La3Ni7Ge4 (space group C2/m); r²SCAN; imaginary part of the dielectric constant due to interband transitions at 3 eV: 12; imaginary part of the dielectric constant due to interband transitions at 5 eV: 9.0